[harmonic transition-state theory on optB88-vdW//rev-vdW-DF2] splitting of surface-bound MoNCl4 into surface-bound MoCl4 and one nitrogen adatom on the (001) face of beta-Mo2N terminated by molybdenum and nitrogen (remark: the same calculation in rev-vdW-DF2 missed its lab check on barriers; the program warned about an electronic state; a much lower path may exist): log10 of the forward rate constant in s⁻¹ at 200 °C = -2.4, log10 of the forward rate constant in s⁻¹ at 300 °C = 0.2, log10 of the forward rate constant in s⁻¹ at 400 °C = 2.0, log10 of the reverse reaction rate per site in s⁻¹ at unit coverages and 300 °C = -8.3
[harmonic transition-state theory on r2SCAN+rVV10//rev-vdW-DF2] the reaction CNH2* → CNH* + H* on Mo(321) (remark: the same calculation in rev-vdW-DF2 missed its lab check on barriers): log10 of the forward rate constant in s⁻¹ at 200 °C = 4.9, log10 of the forward rate constant in s⁻¹ at 300 °C = 6.5, log10 of the forward rate constant in s⁻¹ at 400 °C = 7.6, log10 of the reverse reaction rate per site in s⁻¹ at unit coverages and 300 °C = -2.4